With PET-MAD (a learned potential, grain ang: 20, relaxed ang: 12), we obtain for a Σ5(310) grain boundary in Mo a grain boundary energy of 1.63 J m⁻² and a volume expansion per unit boundary area of 0.208 Å.

With DFT-r2SCAN, we obtain for the Cu Σ3(110) twist GB a grain boundary energy of 0.822 J m⁻², a volume expansion per unit boundary area of 0.125 Å and a RA of 0.117 fΩ m².